Calculated properties

compound	space group	system	functional	avg. 1NN radial relaxation around the defect (+ outward, − inward) [Å]	maximum atomic displacement in the host lattice [Å]
α-LiSiNO	-	neutral vacant nitrogen site, 32-atom cell	DFT-PBE	-0.089	0.391
NbWO4	Cmmm	neutral Nb-on-W antisite, 24-atom cell	DFT (LDA)	0.037	0.061
trigonal Mg3SSeTe	P3m1, trigonal	neutral vacant tellurium site, 54-atom cell	DFT-PBE	-0.297	0.578
orthorhombic silica	Pna2_1, orthorhombic	neutral vacant oxygen site (site 2 of 2), 24-atom cell	DFT-PBE	-0.303	0.571
tetragonal ordered GaP0.5Sb0.25As0.25	I-4, tetragonal	neutral vacant arsenic site, 40-atom cell	DFT-r2SCAN	-0.183	0.713
tetragonal CoNiSi4	P4/mmm, tetragonal	neutral vacant silicon site, 24-atom cell	DFT-r2SCAN	-0.002	0.036
C15 HfZn2	-	neutral hafnium-on-zinc antisite defect, 24-atom cell	DFT-r2SCAN	0.092	0.095
trigonal ordered Ge0.5SiSn0.5C	P3m1, trigonal	neutral silicon-on-germanium antisite defect (site 2 of 2), 36-atom cell	DFT-r2SCAN	-0.029	0.030
Al3InN4	Pm-3m	neutral In vacancy, 32-atom cell	DFT (LDA)	-0.009	0.101
RuRhGa2	Fm-3m	neutral Rh vacancy, 32-atom cell	DFT-PBEsol	-0.053	0.053
orthorhombic ordered Hf0.5Zr0.5TiN	Cmmm, orthorhombic	neutral vacant hafnium site, 24-atom cell	DFT-r2SCAN	0.057	0.102
Hf4C3N	R-3m	neutral N vacancy, 32-atom cell	DFT-PBE	0.042	0.046
trigonal Li3YBi2	P-3m1, trigonal	neutral vacant lithium site (14-fold site), 36-atom cell	DFT-PBE	-0.038	0.155
monoclinic ordered Cd0.8Zn0.2S0.4Te0.6	Cm, monoclinic	neutral vacant cadmium site (next to 1 S and 3 Te), 30-atom cell	DFT-PBE	-0.304	0.370
rhombohedral ordered Sc0.5Ga0.25Al0.25N	R3m, rhombohedral	neutral vacant nitrogen site (next to 6 Sc), 32-atom cell	DFT-PBE	0.049	0.051
tetragonal Ru4Pb4O13	I-4m2, tetragonal	neutral vacant oxygen site (site 1 of 3), 42-atom cell	DFT-PBEsol	0.075	0.130
rhombohedral CsBe2BO3F2	R32, rhombohedral	neutral vacant fluorine site, 36-atom cell	DFT-PBEsol	0.061	0.061
trigonal ordered Hf0.5Zr0.5S2	P-3m1, trigonal	neutral vacant hafnium site, 36-atom cell	PBE+D3(BJ)	-0.116	0.130
LaNiBN	P4/nmm	neutral B-on-Ni antisite, 32-atom cell	DFT-PBE	-0.169	0.172
tetragonal ordered Hf0.5Zr0.5N	P4/nmm, tetragonal	neutral hafnium-on-zirconium antisite defect, 32-atom cell	DFT-PBEsol	-0.035	0.038
triclinic In2Ga3Al2As7	P1, triclinic	neutral vacant arsenic site (next to 3 Al and 1 In), 28-atom cell	DFT-PBEsol	-0.250	1.006
Mo4SeTe7	P3m1	neutral Te vacancy (site 1 of 7), 36-atom cell	rev-vdW-DF2	0.190	0.295
Sc2AuGaTe5	P3m1	neutral Sc-on-Au antisite, 36-atom cell	rev-vdW-DF2	-0.002	0.104
monoclinic ordered Ga0.8Al0.2P0.2As0.8	Cm, monoclinic	neutral vacant gallium site (site 4 of 4), 30-atom cell	DFT-PBEsol	-0.214	0.331
monoclinic ordered Hf0.5Zr0.5O2	Pc, monoclinic	neutral vacant oxygen site (site 4 of 4), 24-atom cell	DFT-PBE	0.011	0.073
AuCuO	Cmme	neutral O vacancy, 24-atom cell	DFT-PBEsol	-0.350	0.424
graphite (carbon)	P6_3/mmc, hexagonal	neutral monovacancy (site 1 of 2), 48-atom cell	rVV10	0.026	0.032
rhombohedral ordered LiTa0.5Nb0.5O3	R3, rhombohedral	neutral vacant lithium site (site 1 of 2), 40-atom cell	DFT-PBEsol	0.104	0.129
tetragonal aluminum phosphate	I-4, tetragonal	neutral aluminum-on-phosphorus antisite defect, under -1.5% of biaxial strain in the (001) plane, 48-atom cell	DFT-PBEsol	0.174	0.293
triclinic Sn2Ge5Si5	P1, triclinic	neutral silicon-on-tin antisite defect (site 2 of 2), 36-atom cell	DFT-PBEsol	-0.173	0.179
rhombohedral ScInGaAlO6	R3, rhombohedral	neutral indium-on-aluminum antisite defect, 40-atom cell	DFT-PBEsol	0.167	0.218
Ge2Si5C	Pmm2	neutral Si vacancy (site 2 of 3), 32-atom cell	DFT-PBEsol	-0.299	0.550